Computed values

We ran HSE06 on r²SCAN geometries on an O atom (bonded to 1 In, 1 Ga and 1 Zn; 2.82 Å from the defect) at an O vacancy (charge 0; the missing O was bonded to 2 In and 1 Ga; nearest metals In at 1.7 Å, Ga at 1.7 Å, In at 1.8 Å, Zn at 3.4 Å and In at 3.8 Å) in amorphous InGaZnO4 of low density (4.75 g/cm³) (remark: such values missed their lab check; a learned potential made the glass) and found that its ¹⁷O quadrupole coupling C_Q (eQV_zz/h) is 5.36 MHz.

When an O atom (bonded to 1 In, 1 Ga and 1 Zn; 3.47 Å from the defect) at an O vacancy (charge 0; the missing O was bonded to 2 In and 2 Zn; nearest metals In at 2.1 Å, Zn at 2.1 Å, Zn at 2.6 Å, In at 3.2 Å and In at 3.5 Å) in amorphous multicomponent oxide with In, Ga and Zn cations in a mole ratio of 4:2:3 is calculated with LAK on r²SCAN geometries (remark: such values missed their lab check; a learned potential made the glass; it may ionize in a larger cell; includes a lasting rearrangement of the glass), the ¹⁷O quadrupole coupling C_Q (eQV_zz/h) is 4.47 MHz.

When an O atom (bonded to 1 In, 1 Ga and 1 Zn at 1.81 to 2.12 Å) in amorphous multicomponent oxide with In, Ga and Zn cations in a mole ratio of 2:2:1 (defect-free quenched configuration #3) is calculated with r²SCAN with semicore states (remark: such values missed their lab check; a learned potential made the glass), the ¹⁷O quadrupole coupling C_Q (eQV_zz/h) is 4.98 MHz.

When an O atom (bonded to 1 In and 3 Zn; 2.69 Å from the defect) at interstitial H (charge +1; as a hydroxyl; nearest metals Zn at 2.5 Å, Zn at 2.5 Å, Zn at 2.6 Å, Zn at 2.6 Å and Zn at 2.6 Å) in amorphous oxide of In and Zn in the atomic ratio 1:3 is calculated with LAK on r²SCAN geometries (remark: such values missed their lab check; a learned potential made the glass; includes a lasting rearrangement of the glass), the ¹⁷O quadrupole coupling C_Q (eQV_zz/h) is 2.88 MHz.

When an O atom (bonded to 2 In and 1 Zn; 3.73 Å from the defect) at an O vacancy holding one H (charge +1; as H on metal; the missing O was bonded to 4 In; nearest metals In at 2.1 Å, In at 2.2 Å, In at 2.2 Å, In at 2.4 Å and Zn at 3.5 Å) in amorphous oxide of In and Zn in the atomic ratio 1:1 is calculated with HSE06 on r²SCAN geometries (remark: such values missed their lab check; a learned potential made the glass), the ¹⁷O quadrupole coupling C_Q (eQV_zz/h) is -3.53 MHz.

We ran r2SCAN on an O atom (neighbours Ga at 1.76 Å (which has 4 O), Ga at 1.84 Å (4 O), Ga at 2.31 Å (5 O); 2.77 Å from the defect) at an O vacancy (charge +2; the missing O was bonded to 3 Ga; nearest metals Ga at 2.1 Å, Ga at 2.4 Å, Ga at 3.0 Å, Ga at 3.2 Å and Ga at 3.5 Å) in Ga2O3 with an amorphous structure (remark: such values missed their lab check; a learned potential made the glass; the structure isn't a minimum in HSE06; includes a lasting rearrangement of the glass) and found that its ¹⁷O quadrupole coupling C_Q (eQV_zz/h) is -4.70 MHz and its quadrupolar asymmetry parameter ηQ is 0.89.

We ran r2SCAN on an O atom (bonded to 2 In and 1 Ga; 3.38 Å from the defect) at interstitial H (charge -1; as a hydroxyl; nearest metals Ga at 2.5 Å, Ga at 2.6 Å, Ga at 2.9 Å, Ga at 3.0 Å and Zn at 3.2 Å) in amorphous In-Ga-Zn oxide (In:Ga:Zn = 1:2:1) (remark: such values missed their lab check; a learned potential made the glass; metals trap two of the electrons, and in HSE06 such forms are almost never as stable as charge +1) and found that its ¹⁷O quadrupole coupling C_Q (eQV_zz/h) is 5.07 MHz and its quadrupolar asymmetry parameter ηQ is 0.77.

We ran r²SCAN with semicore states on an O atom (bonded to 1 In, 1 Ga and 1 Zn at 1.84 to 2.10 Å) in amorphous multicomponent oxide with In, Ga and Zn cations in a mole ratio of 3:1:2 (defect-free quenched configuration #4) (remark: such values missed their lab check; a learned potential made the glass) and found that its ¹⁷O quadrupole coupling C_Q (eQV_zz/h) is 5.88 MHz.

We ran HSE06 on r²SCAN geometries on an O atom (bonded to 1 In, 1 Ga and 1 Zn at 1.88 to 2.06 Å) in amorphous multicomponent oxide with In, Ga and Zn cations in a mole ratio of 3:1:1 (defect-free quenched configuration #1) (remark: such values missed their lab check; a learned potential made the glass) and found that its ¹⁷O quadrupole coupling C_Q (eQV_zz/h) is 3.23 MHz.

When an O atom (bonded to 2 In and 1 Ga; 3.91 Å from the defect) at interstitial H (charge +1; as a hydroxyl; nearest metals Ga at 2.3 Å, Ga at 2.5 Å, Zn at 2.7 Å, Ga at 3.3 Å and In at 3.3 Å) in amorphous multicomponent oxide with In, Ga and Zn cations in a mole ratio of 2:1:2 is calculated with r2SCAN (remark: such values missed their lab check; a learned potential made the glass; includes a lasting rearrangement of the glass), the ¹⁷O quadrupole coupling C_Q (eQV_zz/h) is 4.22 MHz and the quadrupolar asymmetry parameter ηQ is 0.80.

When an O atom (bonded to 1 In and 2 Zn; 3.23 Å from the defect) at an O vacancy (charge 0; the missing O was bonded to 2 Ga and 1 Zn; nearest metals Ga at 1.3 Å, Ga at 1.3 Å, Zn at 3.0 Å, Zn at 3.0 Å and Zn at 3.5 Å) in amorphous multicomponent oxide with In, Ga and Zn cations in a mole ratio of 1:3:6 is calculated with r2SCAN (remark: such values missed their lab check; a learned potential made the glass; includes a lasting rearrangement of the glass), the ¹⁷O quadrupole coupling C_Q (eQV_zz/h) is 4.86 MHz and the quadrupolar asymmetry parameter ηQ is 0.63.

We ran HSE06 on r²SCAN geometries on an O atom (bonded to 3 In and 1 Zn; 3.32 Å from the defect) at an O vacancy (charge 0; the missing O was bonded to 3 In and 1 Zn; nearest metals In at 1.7 Å, In at 1.9 Å, Zn at 2.2 Å, In at 2.7 Å and In at 3.5 Å) in amorphous multicomponent oxide with In, Ga and Zn cations in a mole ratio of 5:1:3 (remark: such values missed their lab check; a learned potential made the glass) and found that its ¹⁷O quadrupole coupling C_Q (eQV_zz/h) is -1.82 MHz.